DFT results

formula & symmetry & method & result \\
\hline
Mg2AgAlSe4 & I-42m & r2SCAN meta-GGA & lowest q = 0 optical phonon frequency ν_opt (minus sign if imaginary) 47.53 cm^-1; one-third of the trace of the high-frequency dielectric tensor 5.044; n∞ (orientational average) 2.246; extraordinary minus ordinary refractive index -0.056 \\
LuFeNO & P4/mmm & WC & DOS within ~0.2 eV of EF 0.677 states/eV per atom; ⟨vF⟩ 2.429 10⁵ m/s; spin polarisation near the Fermi level -74.63 %; maximum site-projected spin moment 3.389 μB \\